- BiSc4S2 [No. 63]: r2SCAN meta-GGA bulk modulus K 88 GPa
- Hg3Te2Cl2 [I213]: r²SCAN+rVV10 Bader partial charge averaged over Hg sites 0.40 e, Bader partial charge averaged over Te sites 0.08 e, Bader partial charge averaged over Cl sites -0.68 e
- RuSrAsF [No. 129]: r2SCAN meta-GGA dNN(Ru–As) 2.43 Å, dNN(Sr–F) 2.48 Å
- AgPbFeF6 [P42nm]: r²SCAN+U magnetic moment per atom 0.00 μ_B/atom
- FrAtCl2 [No. 166]: r²SCAN shifted to the HSE06 gap with spin–orbit coupling direct absorption onset at α = 1 μm⁻¹ 3.04 eV, theoretical excess of the optical onset over the energy gap 0.37 eV, direct absorption onset at α = 10 μm⁻¹ 5.22 eV, direct absorption coefficient at 589 nm 0.00 per μm, ideal solar conversion efficiency of a 0.5 micron thick PV cell without phonon-assisted absorption 3.6 %
- Pt9Mn2Cr [No. 123]: r2SCAN meta-GGA magnitude of the Mn quadrupole coupling constant 2.27 MHz, highest Mn NQR frequency 0.682 MHz
- BiMnO4 [P2/c]: r²SCAN+U maximum integrated spin magnetization within an atomic sphere 2.60 Bohr magnetons
- ZnFe6Ge6 [No. 191]: r2SCAN meta-GGA average atomic basin volume of iron from Bader analysis 11.3 Å^3, average atomic basin volume of zinc from Bader analysis 13.3 Å^3, average atomic basin volume of germanium from Bader analysis 16.5 Å^3
- Pu2PaTl3Se6 [No. 12]: r²SCAN+rVV10 selenium 4p density of states at the Fermi energy per eV per selenium atom 0.022
- Au2IrLa8C [No. 2]: r2SCAN meta-GGA average atomic basin volume of lanthanum from Bader analysis 29.8 Å^3, average atomic basin volume of iridium from Bader analysis 37.6 Å^3, average atomic basin volume of gold from Bader analysis 36.5 Å^3, average atomic basin volume of carbon from Bader analysis 18.3 Å^3
- PuInBa2O6 [No. 87]: r²SCAN+U magnitude of ms(Pu) with SOC 2.57 Bohr magnetons
- CuPbTe2O7 [No. 57]: HSE06 hybrid DFT maximum absolute local magnetic moment on Cu (atomic-sphere integration) 0.75 Bohr magnetons